Computed values

Calculations on a Ga atom (bonded to 4 O; 2.31 Å from the defect) at interstitial H (charge +1; as a hydroxyl; nearest metals Ga at 2.3 Å, Ga at 2.6 Å, In at 2.8 Å, In at 3.1 Å and In at 3.1 Å) in a-InGaZnO4 obtained at a quenching rate of 3 K ps⁻¹ with HSE06 on r²SCAN geometries (remark: such values missed their lab check; a learned potential made the glass) yield a C_Q (e²qQ/h) of ⁷¹Ga of -23.7 MHz.